{"formula": "Li4Pt2CdZn", "sg": "P-4m2", "xc": "DFT (r2SCAN)", "field gradient Vzz (Cd) [×10²¹ V/m²]": -2.34, "field gradient's asymmetry (Cd)": 0.00, "field gradient Vzz (Zn) [×10²¹ V/m²]": 0.35, "field gradient's asymmetry (Zn)": 0.00, "quadrupole coupling size (Zn) [MHz]": 1.02, "highest NQR line (Zn) [MHz]": 0.306}
{"formula": "rhombohedral Mg2Ir3Sn2", "sg": "R-3m", "xc": "DFT (r2SCAN)", "field gradient Vzz (Mg) [×10²¹ V/m²]": -1.76, "field gradient's asymmetry (Mg)": 0.00, "quadrupole coupling size (Mg) [MHz]": 8.47, "highest NQR line (Mg) [MHz]": 2.54, "field gradient Vzz (Sn) [×10²¹ V/m²]": 16.3, "field gradient's asymmetry (Sn)": 0.00}
{"formula": "trigonal FePt2O6", "sg": "P-31m", "xc": "DFT (r2SCAN)", "field gradient Vzz (Fe) [×10²¹ V/m²]": -1.18, "field gradient's asymmetry (Fe)": 0.00, "field gradient Vzz (O) [×10²¹ V/m²]": -13.4, "field gradient's asymmetry (O)": 0.09, "quadrupole coupling size (O) [MHz]": 8.30, "highest NQR line (O) [MHz]": 2.49}
{"formula": "tetragonal ScAg2Si2", "sg": "I4/mmm", "xc": "DFT (r2SCAN)", "field gradient Vzz (Si) [×10²¹ V/m²]": -0.25, "field gradient's asymmetry (Si)": 0.00}
{"formula": "cubic MgZrNi4", "sg": "F-43m", "xc": "DFT (r2SCAN)", "field gradient Vzz (Mg) [×10²¹ V/m²]": 0.00, "field gradient Vzz (Zr) [×10²¹ V/m²]": 0.00, "field gradient Vzz (Ni) [×10²¹ V/m²]": -3.81, "field gradient's asymmetry (Ni)": 0.00, "quadrupole coupling size (Ni) [MHz]": 14.9, "highest NQR line (Ni) [MHz]": 7.46}
{"formula": "FrTl4Cl5", "sg": "Immm", "xc": "r²SCAN+rVV10", "field gradient Vzz (Fr) [×10²¹ V/m²]": 18.6, "field gradient's asymmetry (Fr)": 0.83}
{"formula": "C14H10N2NiO4S4", "sg": "P-1", "xc": "r²SCAN+rVV10", "field gradient Vzz (N) [×10²¹ V/m²]": 1.98, "field gradient's asymmetry (N)": 0.53, "quadrupole coupling size (N) [MHz]": 0.977, "highest NQR line (N) [MHz]": 0.862, "field gradient Vzz (Ni) [×10²¹ V/m²]": -12.7, "field gradient's asymmetry (Ni)": 0.06}
{"formula": "orthorhombic ScMg2Zr4", "sg": "Cmmm", "xc": "DFT (r2SCAN)", "field gradient Vzz (Sc) [×10²¹ V/m²]": -1.63, "field gradient's asymmetry (Sc)": 0.15, "quadrupole coupling size (Sc) [MHz]": 8.69, "highest NQR line (Sc) [MHz]": 1.86, "field gradient Vzz (Mg) [×10²¹ V/m²]": -0.87, "field gradient's asymmetry (Mg)": 0.97}
{"formula": "Cs3SrSn2Br9", "sg": "P-3m1", "xc": "r²SCAN+rVV10", "field gradient Vzz (Sr) [×10²¹ V/m²]": -0.051, "field gradient's asymmetry (Sr)": 0.00, "quadrupole coupling size (Sr) [MHz]": 0.377, "highest NQR line (Sr) [MHz]": 0.063, "field gradient Vzz (Sn) [×10²¹ V/m²]": 0.192, "field gradient's asymmetry (Sn)": 0.00}
{"formula": "orthorhombic YNiPb", "sg": "Pnma", "xc": "DFT (r2SCAN)", "field gradient Vzz (Pb) [×10²¹ V/m²]": 24.3, "field gradient's asymmetry (Pb)": 0.14}
{"formula": "orthorhombic LiMoSiO4", "sg": "Cmcm", "xc": "r²SCAN+U", "field gradient Vzz (Li) [×10²¹ V/m²]": -0.26, "field gradient's asymmetry (Li)": 0.09, "quadrupole coupling size (Li) [MHz]": 0.247, "highest NQR line (Li) [MHz]": 0.124, "field gradient Vzz (Mo) [×10²¹ V/m²]": -8.91, "field gradient's asymmetry (Mo)": 0.31}
{"formula": "Mg2NiSn2", "sg": "I41/amd", "xc": "DFT (r2SCAN)", "field gradient Vzz (Mg) [×10²¹ V/m²]": 0.80, "field gradient's asymmetry (Mg)": 0.38, "quadrupole coupling size (Mg) [MHz]": 3.83, "highest NQR line (Mg) [MHz]": 1.12, "field gradient Vzz (Ni) [×10²¹ V/m²]": 0.99, "field gradient's asymmetry (Ni)": 0.00}
{"formula": "monoclinic Ag5Rh2F12", "sg": "C2/m", "xc": "DFT (r2SCAN)", "field gradient Vzz (Rh) [×10²¹ V/m²]": -13.5, "field gradient's asymmetry (Rh)": 0.21}
{"formula": "monoclinic NaOsO2F2", "sg": "P21/c", "xc": "DFT (r2SCAN)", "field gradient Vzz (Na) [×10²¹ V/m²]": -0.87, "field gradient's asymmetry (Na)": 0.60, "quadrupole coupling size (Na) [MHz]": 2.18, "highest NQR line (Na) [MHz]": 1.16}
{"formula": "tetragonal Hf2ZnIn", "sg": "I4/mmm", "xc": "DFT (r2SCAN)", "field gradient Vzz (Hf) [×10²¹ V/m²]": 14.3, "field gradient's asymmetry (Hf)": 0.00, "quadrupole coupling size (Hf) [MHz]": 1166, "highest NQR line (Hf) [MHz]": 250, "field gradient Vzz (Zn) [×10²¹ V/m²]": -4.95, "field gradient's asymmetry (Zn)": 0.00}
{"formula": "monoclinic MgN2Cl2", "sg": "C2/m", "xc": "r²SCAN+rVV10", "field gradient Vzz (Mg) [×10²¹ V/m²]": 0.26, "field gradient's asymmetry (Mg)": 0.07, "quadrupole coupling size (Mg) [MHz]": 1.26, "highest NQR line (Mg) [MHz]": 0.377, "field gradient Vzz (N) [×10²¹ V/m²]": -11.5, "field gradient's asymmetry (N)": 0.01}